Computed values

- Rb2OsO4 [I-42m], (101) surface, 15.2 Å film: sX-LDA calculated lowest direct bandgap 1.986 eV